{"formula": "C18H34Ge4S2", "sg": "P-1, no. 2", "xc": "r²SCAN+rVV10", "Ge 4s PDOS per atom integrated over occupied states": 1.1, "occupied Ge 4s band center relative to the valence band maximum [eV]": -8.83, "Ge 4p PDOS per atom integrated over occupied states": 2.2, "occupied Ge 4p band center relative to the valence band maximum [eV]": -3.69, "C 2p PDOS per atom integrated over occupied states": 3.4, "occupied C 2p band center relative to the valence band maximum [eV]": -4.79}
{"formula": "CrHP2O7·7H2O", "sg": "P-1", "xc": "r²SCAN+U+rVV10", "O 2p PDOS per atom integrated over occupied states": 5.0, "occupied O 2p band center relative to the valence band maximum [eV]": -3.86}
{"formula": "Al3Au4CuLa2", "sg": "P-4m2, no. 115", "xc": "r2SCAN meta-GGA", "Au 5d PDOS per atom integrated over occupied states": 9.6, "band center ε_5d − E_F of occupied Au states [eV]": -5.28, "Al 3p PDOS per atom integrated over occupied states": 2.4, "band center ε_3p − E_F of occupied Al states [eV]": -2.89}
{"formula": "Cd2Mg6Ba", "sg": "P4/mmm, no. 123", "xc": "r2SCAN meta-GGA", "Ba 5p PDOS per atom integrated over occupied states": 6.0, "band center ε_5p − E_F of occupied Ba states [eV]": -13.91, "Cd 4d PDOS per atom integrated over occupied states": 10, "band center ε_4d − E_F of occupied Cd states [eV]": -9.08}
{"formula": "C14H28CuN2O12S2", "sg": "P-1", "xc": "r²SCAN+rVV10", "N 2p PDOS per atom integrated over occupied states": 4.0, "occupied N 2p band center relative to the valence band maximum [eV]": -7.26, "H 1s PDOS per atom integrated over occupied states": 0.6, "occupied H 1s band center relative to the valence band maximum [eV]": -6.20, "Cu 3d PDOS per atom integrated over occupied states": 9.2, "occupied Cu 3d band center relative to the valence band maximum [eV]": -1.84}
{"formula": "BiPd4La2As3", "sg": "P-4m2, no. 115", "xc": "r2SCAN meta-GGA", "Bi 6s PDOS per atom integrated over occupied states": 1.7, "band center ε_6s − E_F of occupied Bi states [eV]": -11.30, "Bi 6p PDOS per atom integrated over occupied states": 3.1, "band center ε_6p − E_F of occupied Bi states [eV]": -3.76, "As 4s PDOS per atom integrated over occupied states": 1.6, "band center ε_4s − E_F of occupied As states [eV]": -11.37}
{"formula": "Al3GdPb2O8", "sg": "Pn-3m, no. 224", "xc": "r2SCAN meta-GGA", "Pb 6s PDOS per atom integrated over occupied states": 1.8, "occupied Pb 6s band center relative to the valence band maximum [eV]": -5.45, "Pb 6p PDOS per atom integrated over occupied states": 0.9, "occupied Pb 6p band center relative to the valence band maximum [eV]": -2.30, "Gd 5d PDOS per atom integrated over occupied states": 1.1, "occupied Gd 5d band center relative to the valence band maximum [eV]": -2.38}
{"formula": "PtLa5Ge2", "sg": "Pbam, no. 55", "xc": "r2SCAN meta-GGA", "Ge 4s PDOS per atom integrated over occupied states": 1.4, "band center ε_4s − E_F of occupied Ge states [eV]": -7.74, "Ge 4p PDOS per atom integrated over occupied states": 3.0, "band center ε_4p − E_F of occupied Ge states [eV]": -1.57}
{"formula": "Bi2ScKCs2", "sg": "Ibam, no. 72", "xc": "r²SCAN+rVV10", "Bi 6s PDOS per atom integrated over occupied states": 1.8, "occupied Bi 6s band center relative to the valence band maximum [eV]": -9.65, "Bi 6p PDOS per atom integrated over occupied states": 4.5, "occupied Bi 6p band center relative to the valence band maximum [eV]": -1.03}
{"formula": "Fr3SiTe3", "sg": "C2/m, no. 12", "xc": "r²SCAN+rVV10", "Si 3p PDOS per atom integrated over occupied states": 2.5, "Te 5s PDOS per atom integrated over occupied states": 1.8, "occupied Te 5s band center relative to the valence band maximum [eV]": -9.94, "Te 5p PDOS per atom integrated over occupied states": 4.9, "occupied Te 5p band center relative to the valence band maximum [eV]": -1.15}
{"formula": "Pd2CoLa6", "sg": "P21/c, no. 14", "xc": "r2SCAN meta-GGA", "Pd 4d PDOS per atom integrated over occupied states": 9.2, "band center ε_4d − E_F of occupied Pd states [eV]": -3.49}
{"formula": "InGa5Sn4", "sg": "P4/mmm", "xc": "r2SCAN meta-GGA", "In 5s PDOS per atom integrated over occupied states": 1.2, "band center ε_5s − E_F of occupied In states [eV]": -4.51, "In 5p PDOS per atom integrated over occupied states": 1.6, "band center ε_5p − E_F of occupied In states [eV]": -4.14, "Ga 4s PDOS per atom integrated over occupied states": 1.4, "band center ε_4s − E_F of occupied Ga states [eV]": -5.04}
{"formula": "Pu3BaRb2O12", "sg": "P-1, no. 2", "xc": "r²SCAN+U", "Rb 4p PDOS per atom integrated over occupied states": 6.0, "occupied Rb 4p band center relative to the valence band maximum [eV]": -9.26, "Ba 5p PDOS per atom integrated over occupied states": 5.9, "occupied Ba 5p band center relative to the valence band maximum [eV]": -10.91, "Pu 6d PDOS per atom integrated over occupied states": 1.6, "occupied Pu 6d band center relative to the valence band maximum [eV]": -3.53}
{"formula": "Ti2VS4", "sg": "C2/m", "xc": "r2SCAN meta-GGA", "Ti 3d PDOS per atom integrated over occupied states": 2.8, "band center ε_3d − E_F of occupied Ti states [eV]": -3.00, "V 3d PDOS per atom integrated over occupied states": 3.8, "band center ε_3d − E_F of occupied V states [eV]": -2.07, "S 3p PDOS per atom integrated over occupied states": 4.7, "band center ε_3p − E_F of occupied S states [eV]": -4.34}
{"formula": "Sr2Au9Al3", "sg": "C2/c", "xc": "r2SCAN meta-GGA", "Au 5d PDOS per atom integrated over occupied states": 9.7, "band center ε_5d − E_F of occupied Au states [eV]": -4.88, "Al 3p PDOS per atom integrated over occupied states": 2.6, "band center ε_3p − E_F of occupied Al states [eV]": -3.85}
{"formula": "InAlSn", "sg": "F-43m", "xc": "r2SCAN meta-GGA", "Sn 5s PDOS per atom integrated over occupied states": 1.5, "band center ε_5s − E_F of occupied Sn states [eV]": -6.96, "Sn 5p PDOS per atom integrated over occupied states": 2.4, "band center ε_5p − E_F of occupied Sn states [eV]": -3.30}